First-principles data

r2SCAN predicts that the B$_{\mathrm{Ga}}$–Vac$_{\mathrm{N}}$ complex in gallium(III) nitride (GaN) (charge +3, Cs symmetry, local vibrational mode: the 5th highest of 9, mostly of atoms other than the defect's B, in a phonon gap) (remark: its lab check passed, but had no case like this) has a harmonic wavenumber of 480 cm-1 and a harmonic vibrational frequency with one ¹⁴N atom 1.53 Å from the defect's B replaced by ¹⁵N of 472 cm-1.
r2SCAN+rVV10//rev-vdW-DF2 gives the reaction IrF* → Ir* + F* on Si-terminated IrSi(011) (axes b < a < c) precovered with 5.1 F per nm² (1.57 nm² surface supercell) (remark: the same calculation in rev-vdW-DF2 missed its lab check on clean surfaces' barriers; the surface itself rearranges; the clean surface's value is doubtful) a change in transition-state energy from the clean surface, with both energies relative to the gas of 0.48 eV.
LDA predicts that a HfSSe (S-Hf-Se from the bottom) on HfS$_2$ bilayer with the top layer displaced halfway from the AbC AcB toward the AbC BaC stacking (anion positions in capital letters, lowest plane first, strained to remove the lattice mismatch) (remark: not checked against measurements) has a total energy relative to the AbC AcB stacking of 9.31 meV per unit cell, an interlayer distance between facing atomic planes of 2.978 Å and an out-of-plane potential difference (top minus bottom, in vacuum) of -25.8 mV.
r2SCAN gives the Ge$_{\mathrm{Si}}$–Vac$_{\mathrm{N}}$ complex in beta-trisilicon tetranitride (net charge +3, on the nitrogen lattice site with 3 N–Si bonds of 1.73 Å) a N Bader charge (one atom, 2.0 Å from the defect center) of -1.99 e, an avg. Bader charge (2 N sites, 2.1 Å from defect center) of -2.00 e, an avg. Bader charge (3 N sites, 3.0 Å from defect center) of -2.32 e, an avg. Bader charge (2 Si sites, 3.2 Å from defect center) of 2.98 e, a N Bader charge (one atom, 3.4 Å from the defect center) of -2.32 e and an avg. Bader charge (2 Si sites, 3.5 Å from defect center) of 3.12 e.